1. CH2CHCHCH2 adsorbed on Ru(0001): rev-vdW-DF2 adsorption zero-point energy difference, adsorbed minus free state -0.05 eV, q_ads (Bader) -0.43 e, work function shift on adsorption at 1 adsorbate per 1.02 nm² -0.79 eV, highest harmonic wavenumber of the adsorbate 3071 1/cm
2. amorphous phase of In-Ga-Zn-O with 5:1:3 cation stoichiometry, In atom (bonded to 5 O; 2.57 Å from the defect) at interstitial H (charge +1; as a hydroxyl; nearest metals Zn at 2.3 Å, In at 2.6 Å, In at 2.7 Å, In at 2.8 Å and In at 2.9 Å): DFT (r2SCAN) (remark: such values missed their lab check, which had only other elements; a learned potential made the glass) ¹¹⁵In NQCC (C_Q) -79 MHz, electric-field-gradient (EFG) asymmetry η 0.88
3. alpha-quartz silicon dioxide [P3_221, no. 154], carbon at an interstitial site, N↑ − N↓ equivalent to 0 μB at q = 0 and 1 μB at q = -1: DD-r2SCAN (remark: one vibration describes it poorly; such barriers missed their lab check, and real ones can be far lower) classical barrier for electron capture at charge state 0 (configuration-coordinate diagram) 0.77 eV, Marcus electron-capture barrier, q = 0 0.15 eV
4. SiI2OC(CH3)(CHC(CH3)(O))(a) → acac(a) + SiI2(a) on NiSi (111) with Ni/Si termination, acac: acetylacetonate: RPBE//rev-vdW-DF2 activation energy from the adsorbed reactant 0.81 eV
5. wurtzite-structure AlN with 4.17% of its cation sites occupied by B, (0001) film, equibiaxial strain -2%, one SQS realization, cell contents Al46B2N48: DFT-PBEsol (remark: the same calculation in r2SCAN+rVV10 missed its lab check) electromechanical coupling coefficient k_t² 3.8 %
6. orthorhombic dimolybdenum carbide [Pbcn, no. 60], neutral vacancy on the carbon sublattice, with pure carbon as the reservoir for the removed atom: DFT (r2SCAN) (remark: not checked against measurements) defect formation enthalpy ΔHf 1.02 eV
7. tetragonal molybdenum disilicide [I4/mmm, no. 139], free-standing 0.68 nm thick (110) film, 3 atomic planes, ordered array of 5.6 Cl adatoms per nm² on the upper surface, at 300 K, current flow in the [1-1-1] direction, resolved by projecting onto atom-centered spheres: DFT (r2SCAN) proportion of the total ballistic conductance G_bal in the chlorine adlayer 7.4 %, G_layer/G_total (ballistic, layer 1 from the top, Mo/Si) 38.4 %, G_layer/G_total (ballistic, layer 2 from the top, Mo/Si) 9.0 %, G_layer/G_total (ballistic, layer 3 from the top, Mo/Si) 45.2 %
8. H2Se adsorbed on fluorinated monoclinic HfO2(-111), with 18.3 F per nm², coverage 0.76 per nm², intact: r2SCAN+rVV10 (remark: the surface is metastable, as it has a lower form; a bond of the surface opens) shortest Se-Hf bond length between adsorbate and surface 3.09 Å, largest Se-H bond length change, adsorbed minus free molecule 0.005 Å
9. Ir adatom (single) on Ir(111), top layer Ir_3Cu in composition: transition-state theory on PBEsol with r2SCAN+rVV10's prefactor (remark: not checked against measurements; the added element's arrangement is assumed; the prefactor is assumed, and may be tenfold off) kex per path, adatom ↔ surface atom (T = 25 °C) 2.9e-14 s⁻¹, kex per path, adatom ↔ surface atom (T = 100 °C) 4.9e-09 s⁻¹, kex per path, adatom ↔ surface atom (T = 250 °C) 0.0044 s⁻¹, kex per path, adatom ↔ surface atom (T = 400 °C) 8.8 s⁻¹
10. diamond cubic Si [Fd-3m], C on Si's site next to S on Si's site, charge 0, C3v symmetry, local vibrational mode: the only one, 2-fold degenerate: DFT (r2SCAN) harmonic isotopic shift Δν relative to ¹²C on ¹³C labeling of the defect's C atom -24.9 1/cm
11. few-layer MoS2 (5 layers, stacking order AbA-BcB-AbA-CaC-AcA), anion positions in capital letters, lowest atomic plane first: HSE06 on r2SCAN+rVV10 geometries (remark: not checked against measurements) conduction band minimum at K relative to the top vacuum level -4.218 eV, CBM weight on layer 1 from the bottom 0.00 %, CBM weight on layer 2 from the bottom 0.00 %, CBM weight on layer 3 from the bottom 0.00 %, CBM weight on layer 4 from the bottom 100 %, CBM weight on layer 5 from the bottom 0.00 %
12. 180° wall between polar domains on the (11-20) plane of wurtzite AlN, inversion domain wall, armchair type: r2SCAN+rVV10 (remark: not checked against measurements) DW energy 299 mJ/m², areal energy barrier for rigid domain-wall motion by one step 305.3 mJ/m², field for barrierless sideways motion of the domain wall as a whole at T = 0 K 28 MV/cm, polarization change across the domain wall 269.7 μC/cm²